We ran derived from HSE06, and from the study of self-trapping (r²SCAN, with the carrier's self-interaction removed), with any spin-orbit correction on TiSnO4 [Cmmm] and found that its calculated band gap (including any spin-orbit correction) minus the self-trapped electron level depth is 2.47 eV. We ran derived from HSE06, and from the study of self-trapping (r²SCAN, with the carrier's self-interaction removed), with any spin-orbit correction on CsNaTiO3 [Cmcm] and found that its calculated band gap (including any spin-orbit correction) minus the self-trapped electron level depth is 3.71 eV. We ran derived from HSE06, and from the study of self-trapping (r²SCAN, with the carrier's self-interaction removed), with any spin-orbit correction on tetragonal BaMoO4 and found that its calculated band gap (including any spin-orbit correction) minus the self-trapped electron level depth is 3.62 eV. We ran derived from HSE06, and from the study of self-trapping (r²SCAN, with the carrier's self-interaction removed), with any spin-orbit correction on ilmenite MgTiO3 and found that its calculated band gap (including any spin-orbit correction) minus the self-trapped electron level depth is 3.62 eV.